At the r²SCAN level, tetragonal BeW2 (#140) shows an energy above competing phases of 56 meV/atom and a states at Fermi level of 0.31 per eV per atom.
According to r2SCAN+rVV10, monoclinic Hf2CI2 (10-1) (#11) has a surface energy of 0.13 J/m².
According to HSE06, cubic GdNaCs2H6 (#225) has a theoretical band gap of 3.62 eV.
According to r2SCAN+rVV10, triclinic CuC12As4N12F31 (001) (#1) has a surface energy of 0.07 J/m².
According to r²SCAN, monoclinic Sc3CO2 (#12) has an energy of formation of -2.54 eV per atom.
According to r²SCAN, cubic Co3ScB (#221) (remark: the magnetic order is undecided) has a net moment of 0.07 μB per atom.
According to r2SCAN+rVV10, monoclinic In15MnTe7Se16Br (#8) has a volume of 33.8 Å³ per atom.
At the r²SCAN level, tetragonal Fe4GeBAs (#127) shows a net moment of 1.35 μB per atom.
At the r2SCAN+rVV10 level, rhombohedral Pt2Sr3Sb2Cl2 (#166) shows a density of 6.52 g/cm³, a cohesive energy of 4.54 eV/atom and a states at Fermi level of 0.439 per eV per atom.
According to r2SCAN+U+rVV10, triclinic CuSeO4 (#2) (remark: without LO-TO splitting) has a top optical phonon of 925 cm⁻¹.
According to HSE06, orthorhombic Be2B2O5 (#36) has an energy of formation of -2.61 eV per atom.
At the HSE06 level, orthorhombic SnSr2Se5 (#18) shows a theoretical least direct gap of 1.80 eV and a theoretical band gap with spin-orbit coupling of 1.71 eV.
According to r²SCAN, hexagonal HfAg2Si3O9 (#176) (remark: no self-trapped carrier was found) has an electron self-trapping energy of 0.00 eV.
At the r²SCAN level, trigonal Ta2HfC3 (#164) shows a shear modulus of 226 GPa and a Young's modulus of 545 GPa.
According to r2SCAN+rVV10, orthorhombic Rh2BaSe4 (#59) has a shear modulus of 25 GPa and a Young's modulus of 66 GPa.
According to r²SCAN, tetragonal Al4ZnNb10 (#136) has a net moment of 0.00 μB per atom.